Simulation summary

Formula & Case & Theory & Remark & Quadrupole coupling C_Q of ¹⁷O [MHz] & Field-gradient asymmetry η \\
\hline
amorphous InGaZnO$_{4}$ quenched at 270 K/ps & O atom (neighbours Ga at 1.86 Å (which has 5 O), Ga at 1.86 Å (3 O), Ga at 2.16 Å (5 O); 3.13 Å from the defect) at an O vacancy (charge 0; the missing O was bonded to 1 In and 2 Ga; nearest metals Ga at 1.4 Å, Ga at 1.5 Å, In at 2.3 Å, In at 3.3 Å and In at 3.7 Å) & LAK on r2SCAN geometries & such values missed their lab check; a learned potential made the glass; includes a lasting rearrangement of the glass & 5.72 & 0.54 \\